compound, system, functional, remark, NQCC C_Q for ¹⁷O [MHz]
amorphous InGaZnO4 generated with a cooling rate of 3 K/ps, "O atom (bonded to 1 In, 1 Ga and 1 Zn; 2.12 Å from the defect) at an O vacancy (charge +2; the missing O was bonded to 1 Ga and 2 Zn; nearest metals Ga at 2.0 Å, Zn at 2.1 Å, Zn at 2.7 Å, Ga at 3.1 Å and Ga at 3.1 Å)", LAK on r2SCAN geometries, such values missed their lab check; a learned potential made the glass; the structure isn't a minimum in HSE06; includes a lasting rearrangement of the glass, 4.50